- TiMnFe2Ir2Al2 (space group P-4m2): SevenNet-l3i5 (machine-learned potential) shear modulus (Hill average) 75.10 GPa, Young's modulus (Hill average) 204.2 GPa, elastic constant C11 368.5 GPa, elastic constant C12 152.0 GPa, elastic constant C13 215.7 GPa, elastic constant C33 282.6 GPa
- Sc2Hg3Sb4 (space group P-43m), +1.2% uniaxial strain along [110]: DFT (r2SCAN) mean electron mass 0.43 m_e
- IrRu5 (space group Cmmm), at 12 GPa: DFT (r2SCAN) lattice constant a 3.760 Å, lattice constant b 11.27 Å, lattice constant c 3.759 Å, density 14.54 g/cm³, mean distance to the nearest neighbour 2.648 Å, shortest distance from Ru to its first shell of neighbours 2.642 Å
- TiPt3Al5 (space group Imm2): DFT (LDA) calculated band gap 0.00 eV
- Hf3Sn (space group Pm-3n), on the lattice of Nb3Sn: DFT (PBEsol) Poisson's ratio (Hill average) 0.349, longitudinal speed of sound in a polycrystal 4.473 km/s, transverse speed of sound in a polycrystal 2.154 km/s, elastic Debye temperature 274.3 K
- Na2Al2As3 (space group P21/c): DFT (PBEsol) calculated smallest direct gap 1.138 eV
- Fe9Co2Pt (space group P4/mmm): DFT (r2SCAN) volume 12.0 Å³/atom
- AsOF (space group P21), started as P1: DFT (LDA) (remark: doubtful: it includes the strain energy of another functional's geometry) energy relative to the P21 structure 0.13 meV/atom
- body-centered cubic sulfur hexafluoride, at 2 GPa: LC-ωPBE calculated smallest direct gap 15.36 eV
- TaTi2Se6 (space group C2/m), -2.4% biaxial strain in the (001) plane: rVV10 volume 22.8 Å³/atom
- Zr2CoNi3Ge3 (space group Amm2), +1% biaxial strain in the (001) plane: DFT (r2SCAN) lattice constant a 3.967 Å, lattice constant b 10.09 Å, lattice constant c 6.446 Å, density 8.177 g/cm³, mean distance to the nearest neighbour 2.483 Å, shortest distance from Ni to its first shell of neighbours 2.387 Å
- CaSnTi2O6 (space group P4mm): DFT (r2SCAN) (remark: doubtful) mean electron mass 0.99 m_e
- CrPd2O6 (space group C2/m), spins ferromagnetic: hybrid DFT (HSE06) net moment 0.22 μB/atom
- Ca4SiGe3 (space group Cm): DFT (r2SCAN) elastic Debye temperature 380.2 K
- TiIrCoRu (space group F-43m): r2SCAN+rVV10 (remark: doubtful: it includes the strain energy of another functional's geometry) energy of formation -0.19 eV/atom
- Ta2Co3NiSi4 (space group P-4m2): DFT (LDA) (remark: doubtful; without LO-TO splitting) top optical phonon 579 cm-1
- Pb2MnWO6 (space group C2/m), spins up-up-down: LDA+U net moment 0.17 μB/atom
- Ga2Sc3N5 (space group C2/m), on the lattice of Ga2Al3N5: MS1 calculated band gap 1.33 eV
- CaSiCl6 (space group Fm-3m): PBEsol+D3 (remark: doubtful: it includes the strain energy of another functional's geometry) energy of formation -1.50 eV/atom
- Mg5RhAg (space group P4/mmm): AM05 elastic constant C33 75.76 GPa, elastic constant C44 31.28 GPa, Poisson's ratio (Hill average) 0.315, longitudinal speed of sound in a polycrystal 4.898 km/s, transverse speed of sound in a polycrystal 2.546 km/s, elastic Debye temperature 314.0 K
- C2N2Te2 (space group P212121), at 1 GPa: HSE06+D3 lattice constant a 5.115 Å, lattice constant b 6.466 Å, lattice constant c 16.57 Å, density 3.723 g/cm³, mean distance to the nearest neighbour 1.458 Å, shortest distance from C to its first shell of neighbours 1.159 Å
- PbGe8Si3 (space group P3m1): DFT (PBEsol) volume 23.3 Å³/atom
- C4H11NO2S (space group Pmn21), +2.25% shear strain between [100] and [001]: GW (G0W0@HSE06) calculated smallest direct gap 9.854 eV
- Y2ZnSnN4 (space group Pm): DFT (PBEsol) (remark: without LO-TO splitting) top optical phonon 605 cm-1